First-principles data

formula, system, theory, remark, thermochemical threshold at 0 K [eV]
ion-pair dissociation of gaseous RuO into Ru⁺ and O⁻ by electron impact, -, ωB97M-V//ωB97X-D3(BJ), "not checked against measurements; unsure, as CCSD(T) disagrees; includes a large, rough spin-orbit shift; an atom's spin-orbit lowering may be too small", 10.07
gas-phase ion-pair formation e⁻ + EtCOMe → CH3CHC(O)CH3⁺ (rearranged) + H⁻ + e⁻, parent molecule: 2-butanone, B2GP-PLYP-D3(BJ)//ωB97X-D3(BJ), not checked against measurements, 10.18
gas-phase dissociative electron attachment e⁻ + HiPr-fmd → CH3CHNHCHNCH(CH3)2 + CH3⁻, "parent molecule: N,N'-diisopropylformamidine", ωB97M-V//ωB97X-D3(BJ), not checked against measurements, 3.42
dissociative attachment of an electron to an isolated Sc(NH₂) molecule yielding NH₂⁻ and atomic Sc, -, B2GP-PLYP-D3(BJ)//ωB97X-D3(BJ), not checked against measurements; spin-contaminated, 2.92